Relaxed structures from a DFT study of the reaction AsHC(CH3)3* → AsH* + H* + CH2C(CH3)2(g) (β-hydride elimination; the group's β H atom goes to a surface P atom that is bonded to its site) at two bonded surface atoms (In-AsHC(CH3)3 and P-H) on otherwise clean InP(110)

They can include metastable forms and reference structures, such as a clean host or a free molecule. Learned potentials proposed many of the starting structures, and made any amorphous part.

A slab (AsC4H23In30P30), relaxed in r2SCAN+rVV10 with the first 24 atoms held:
88
Lattice="12.4857 0 0 0 11.7716 0 0 0 30" pbc="T T F"
H 0 1.01 6
H 4.162 1.01 6
H 8.324 1.01 6
H 0 6.896 6
H 4.162 6.896 6
H 8.324 6.896 6
H 2.081 3.589 6.261
H 6.243 3.589 6.261
H 10.405 3.589 6.261
H 2.081 9.475 6.261
H 6.243 9.475 6.261
H 10.405 9.475 6.261
In 0 0 7.429
In 4.162 0 7.429
In 8.324 0 7.429
P 2.081 4.414 7.429
P 6.243 4.414 7.429
P 10.405 4.414 7.429
In 0 5.886 7.429
In 4.162 5.886 7.429
In 8.324 5.886 7.429
P 2.081 10.3 7.429
P 6.243 10.3 7.429
P 10.405 10.3 7.429
P 0.001 1.386 9.537
P 4.165 1.385 9.536
P 8.323 1.394 9.529
In 2.084 2.857 9.463
In 6.242 2.867 9.478
In 10.406 2.865 9.481
P 0.001 7.288 9.524
P 4.164 7.265 9.546
P 8.323 7.274 9.536
In 2.094 8.749 9.479
In 6.238 8.746 9.477
In 10.398 8.752 9.476
P 2.085 4.332 11.547
P 6.244 4.313 11.581
P 10.404 4.316 11.593
In 4.179 5.806 11.63
In 8.319 5.8 11.596
In 12.479 5.798 11.563
P 2.086 10.173 11.605
P 6.253 10.176 11.597
P 10.393 10.19 11.589
In 0.001 11.654 11.576
In 4.171 11.653 11.574
In 8.317 11.683 11.578
P 8.297 1.427 13.642
In 2.095 2.82 13.602
P 0.001 7.313 13.636
P 4.179 1.385 13.651
P 12.479 1.391 13.652
In 10.396 2.862 13.726
P 4.177 7.208 13.743
P 8.315 7.255 13.705
In 6.215 8.732 13.75
In 10.379 8.757 13.739
In 6.21 2.933 13.752
In 2.142 8.733 13.765
In 12.336 5.461 15.297
In 4.163 11.272 15.32
In 8.326 11.308 15.291
In 12.481 11.259 15.298
In 8.305 5.352 15.375
P 2.147 4.436 15.592
In 4.399 5.853 15.94
P 6.25 4.097 15.996
P 10.398 4.1 15.997
P 2.075 10.044 15.972
P 10.391 10.045 15.957
P 6.259 10.06 15.954
H 1.937 3.539 16.67
H 4.408 8.486 17.526
H 6.889 6.428 17.858
As 3.793 7.218 18.097
H 6.779 8.125 18.347
C 6.702 7.097 18.704
H 5.428 4.677 18.914
C 5.346 6.812 19.333
H 7.499 6.927 19.439
C 5.238 5.351 19.752
H 4.252 5.121 20.164
H 5.21 8.775 20.27
H 5.98 5.132 20.528
C 5.139 7.721 20.545
H 4.166 7.555 21.011
H 5.912 7.517 21.295

A slab (AsH15In30P30), relaxed in r2SCAN+rVV10 with the first 24 atoms held:
76
Lattice="12.4857 0 0 0 11.7716 0 0 0 30" pbc="T T F"
H 0 1.01 6
H 4.162 1.01 6
H 8.324 1.01 6
H 0 6.896 6
H 4.162 6.896 6
H 8.324 6.896 6
H 2.081 3.589 6.261
H 6.243 3.589 6.261
H 10.405 3.589 6.261
H 2.081 9.475 6.261
H 6.243 9.475 6.261
H 10.405 9.475 6.261
In 0 0 7.429
In 4.162 0 7.429
In 8.324 0 7.429
P 2.081 4.414 7.429
P 6.243 4.414 7.429
P 10.405 4.414 7.429
In 0 5.886 7.429
In 4.162 5.886 7.429
In 8.324 5.886 7.429
P 2.081 10.3 7.429
P 6.243 10.3 7.429
P 10.405 10.3 7.429
P 8.325 1.376 9.547
P 12.48 1.393 9.532
In 2.086 2.843 9.457
In 6.248 2.845 9.457
In 10.395 2.856 9.47
P 0.007 7.291 9.521
P 4.161 7.263 9.538
P 8.317 7.284 9.529
In 2.093 8.755 9.476
In 6.229 8.761 9.488
In 10.4 8.765 9.492
P 4.165 1.376 9.552
In 0.017 5.765 11.534
P 2.09 4.259 11.586
P 6.237 4.281 11.571
P 10.416 4.318 11.572
In 4.156 5.752 11.579
In 8.318 5.772 11.556
P 2.062 10.214 11.579
P 6.26 10.201 11.599
P 10.392 10.229 11.592
In 4.17 11.649 11.607
In 12.475 11.705 11.6
In 8.317 11.738 11.665
In 6.282 2.763 13.637
P 4.167 7.284 13.571
P 8.322 7.299 13.61
P 12.481 7.3 13.572
P 0.002 1.415 13.718
In 2.163 2.769 13.68
In 10.403 2.904 13.723
In 2.096 8.757 13.701
In 10.402 8.781 13.725
P 4.217 1.252 13.8
P 8.384 1.387 13.807
In 6.233 8.812 13.799
In 8.063 10.919 15.191
In 8.514 5.497 15.304
In 12.362 5.539 15.31
In 12.344 11.234 15.325
In 4.09 11.061 15.456
P 2.183 4.515 15.625
P 6.208 4.477 15.598
In 4.219 6.171 15.845
P 10.456 4.146 16.041
P 1.912 9.958 15.956
P 10.334 9.953 15.981
P 5.853 9.472 16.309
H 2.035 3.721 16.79
H 6.334 3.672 16.757
As 4.456 7.991 17.716
H 5.738 7.305 18.193
